DFT results

ZnMn2F6 [P42/mnm] / r2SCAN+U / shear modulus 31.7 GPa / Young's modulus (Y) 86.2 GPa / Poisson ratio 0.36 / crystal density 4.23 g/cm^3 / K 101 GPa / A^U 2.3
Co2SrSi2 [Fddd, orthorhombic] / r2SCAN / shear modulus 42.0 GPa / Young's modulus (Y) 111 GPa / Poisson ratio 0.32 / crystal density 5.12 g/cm^3 / K 95.8 GPa / A^U 1.8
ZnGeTeO6 [P-31c] / r2SCAN / shear modulus 67.0 GPa / Young's modulus (Y) 176 GPa / Poisson ratio 0.31 / crystal density 6.19 g/cm^3 / K 144 GPa / A^U 1.1
BaPdZnSn2 [P4/nmm] / r2SCAN / shear modulus 26.0 GPa / Young's modulus (Y) 68.4 GPa / Poisson ratio 0.32 / crystal density 7.27 g/cm^3 / K 61.9 GPa / A^U 0.17
ordered Hf0.5Zr2.5N2 [C2/m, monoclinic] / r2SCAN / shear modulus 95.5 GPa / Young's modulus (Y) 246 GPa / Poisson ratio 0.29 / crystal density 7.93 g/cm^3 / K 191 GPa / A^U 0.53
CsLuCdTe3 [Cmcm] / r2SCAN+rVV10 / shear modulus 15.4 GPa / Young's modulus (Y) 37.7 GPa / Poisson ratio 0.23 / crystal density 6.16 g/cm^3 / K 21.5 GPa / A^U 0.82; vs observed: density 6.106 g/cm³ (orthorhombic, X-ray density)
KNaV4O9·2H2O [C2/c, monoclinic] / r2SCAN+U / shear modulus 23.6 GPa / Young's modulus (Y) 61.1 GPa / Poisson ratio 0.29 / crystal density 2.77 g/cm^3 / K 43.0 GPa / A^U 2.1
Sc2Pr2SrO7 [I4/mmm, tetragonal] / r2SCAN / shear modulus 73.9 GPa / Young's modulus (Y) 191 GPa / Poisson ratio 0.29 / crystal density 5.63 g/cm^3 / K 151 GPa / A^U 0.10